Simulation summary

Compound	Case	Theory	Remark	net atomic charge on the attacked Ge (Bader) [e]	Bader charge of the leaving germanium [e]	Bader charge of the molecule-derived S [e]	Bader charge of the transferred hydrogen [e]
GeSe (amorphous)	reaction Ge-Ge + H2S → Ge-SH + H-Ge of one molecule with one Ge-Ge bond, at one 2.59 Å bond picked for a low transition state, with the attacked Ge bonded to 3 Se and 1 Ge, and the leaving Ge to 2 Se and 2 Ge at angles of 95°, 100° and 168° to the bond, with the molecule beside it, before it reacts	r2SCAN+rVV10	a learned potential made the glass	0.69	0.56	0.04	0.00